At the r2SCAN + a Boltzmann size-effect model level, AuGaLi2 [F-43m] (single-crystalline, specularity parameter p = 0, average over crystal orientations) (remark: not checked against measurements; its bulk resistivity comes from a calculation that missed its lab check) shows a square-wire resistivity at 295 K (5 nm wide) of 25.7 μΩ cm, a square-wire resistivity at 295 K (10 nm wide) of 17.0 μΩ cm, a square-wire resistivity at 295 K (20 nm wide) of 12.6 μΩ cm and a square-wire resistivity at 295 K (50 nm wide) of 10.0 μΩ cm.

According to r2SCAN + SOC + a Boltzmann size-effect model, Ag2Si2Sr [I4/mmm] (single-crystalline, specularity parameter p = 0, average over crystal orientations) (remark: not checked against measurements; its bulk resistivity comes from a calculation that missed its lab check) has a square-wire resistivity at 295 K (5 nm wide) of 41.1 μΩ cm, a square-wire resistivity at 295 K (10 nm wide) of 25.7 μΩ cm, a square-wire resistivity at 295 K (20 nm wide) of 17.8 μΩ cm and a square-wire resistivity at 295 K (50 nm wide) of 13.2 μΩ cm.

According to r2SCAN + a Boltzmann size-effect model, L12 Rh3Zr ((110) surface orientation, [001] transport direction, no grain boundaries, purely diffuse surface scattering) (remark: not checked against measurements; its bulk resistivity comes from a calculation that missed its lab check) has a square-wire resistivity at 295 K (5 nm wide) of 23.2 μΩ cm, a square-wire resistivity at 295 K (10 nm wide) of 17.7 μΩ cm and a square-wire resistivity at 295 K (20 nm wide) of 14.7 μΩ cm.

At the r2SCAN + a Boltzmann size-effect model level, alpha-Mg ((11-20) surface orientation, [0001] transport direction, no grain boundaries, purely diffuse surface scattering) (remark: not checked against measurements) shows a square-wire resistivity at 295 K (5 nm wide) of 19.2 μΩ cm, a square-wire resistivity at 295 K (10 nm wide) of 11.4 μΩ cm and a square-wire resistivity at 295 K (20 nm wide) of 7.46 μΩ cm.